First-principles data

| formula | space group | case | theory | remark | minimum Xe ion energy to give the threshold recoil (for any lasting damage) [eV] | minimum electron energy to give the threshold recoil (for any lasting damage) [keV] |
|---|---|---|---|---|---|---|
| InGaZnO₄ | - | PKA on the O sublattice, layered, Ga/Zn-ordered structure, axes b < a < c, bonded to 3 In and 1 Zn, 182-atom cell at 0 K, kicked about 3° off [001], 60° from pointing at a bonded neighbour, on a line that passes 1.7 Å from the Zn atom 4.1 Å ahead | r2SCAN molecular dynamics | this method missed its lab check in oxides; may be off, as a trajectory didn't conserve energy well; from the kinematics of one head-on collision with a free atom | 35.4 | 91.7 |
| InP | F-43m | recoiling In atom, bonded to 4 P, 144-atom cell at 0 K, kicked along [-1 -0.72 0.65], 11° from pointing at a bonded neighbour, on a line that passes 0.5 Å from the P atom 2.5 Å ahead | r2SCAN molecular dynamics | not checked against measurements; from the kinematics of one head-on collision with a free atom | 16.5 | 556 |
| GaN | P63mc | recoiling N atom, wurtzite structure, bonded to 4 Ga, 192-atom cell at 0 K, kicked along [-0.79 -0.21 1 -0.34], 40° from pointing at a bonded neighbour, on a line that passes 1.2 Å from the Ga atom 1.5 Å ahead | r2SCAN molecular dynamics | not checked against measurements; a lower window of damage may have been missed; from the kinematics of one head-on collision with a free atom | 118 | 216 |
| SiGe | F4̄3m | PKA on the Si sublattice, struck atom bonded to 4 Ge, 144 atoms per cell, 0 K, momentum transfer along [-1 0.15 0.55], 46° off the direction to a bonded atom, Ge lying 4.5 Å downrange at a lateral offset of 1.1 Å | r2SCAN molecular dynamics | not checked against measurements; may depend on the cell's size, as an interstitial ended nearer an image of its vacancy; the damage lies in a narrow window, as a stronger kick left none; from the kinematics of one head-on collision with a free atom | 48.9 | 284 |
| InGaAs₂ | - | PKA on the Ga sublattice, CuAu-ordered zinc blende, PKA bonded to 4 As, 144-atom supercell, 0 K, recoil along [0.33 -1 -0.5], 25° from the nearest bond direction, impact parameter 1.0 Å to the As atom 2.3 Å ahead | r2SCAN molecular dynamics | not checked against measurements; the damage lies in a narrow window, as a stronger kick left none; from the kinematics of one head-on collision with a free atom | 12.6 | 284 |